| formula | case | theory | remark | quadrupolar coupling C_Q(²H) [MHz] | asymmetry parameter of the nuclear quadrupole interaction |
|---|---|---|---|---|---|
| a-InGaZnO₄ obtained at a quenching rate of 270 K ps⁻¹ | H atom (neighbours Ga at 1.62 Å (which has 3 O), Zn at 1.84 Å (4 O); nearest O at 2.54 and 2.70 Å) at an O vacancy holding one H (charge +1; as H on metal; the missing O was bonded to 1 In, 1 Ga and 2 Zn; nearest metals Ga at 1.9 Å, Zn at 2.0 Å, In at 2.1 Å, Zn at 2.6 Å and Ga at 3.5 Å) | HSE06 on r²SCAN geometries | such values missed their lab check, which had only other elements; a learned potential made the glass | 0.077 | 0.15 |